Computed values

Compound, System, Method, Remark, Energy of the crystal that it was cut from relative to the bulk monoclinic (P21/c) phase [meV per cation]
isolated slab with 6 metal-atom layers built from bulk ferroelectric Pca21 Hf0.5Zr0.5O2 in the (001) orientation, "polar axis c, Hf and Zr in alternate planes, with 1 × (O²⁻ added on the positive face and O²⁻ taken off on the negative face) per 26 Å² cell, faces named by its polarization as cut", r2SCAN+rVV10, not checked against measurements, 39.3